DFT results

## Ti-doped monoclinic ZrO2 (P21/c) with 6.25% of cation sites substituted, clamped to the polar phase's (001) plane at +1% biaxial strain, in its own lowest orientation, one quasi-random Zr30Ti2O64 cell
LDA results
remark: not checked against measurements
relative energy (polar Pca2_1 film = 0): -42.9 meV per formula unit

## antipolar o-phase of HfO2 with space group P 2_1/b 2_1/c 2_1/a (Pbca), clamped to the polar phase's (011) plane at -2% biaxial strain, in its own lowest orientation
r²SCAN+rVV10 results
remark: not checked against measurements
relative energy (polar Pca2_1 film = 0): -24.2 meV per formula unit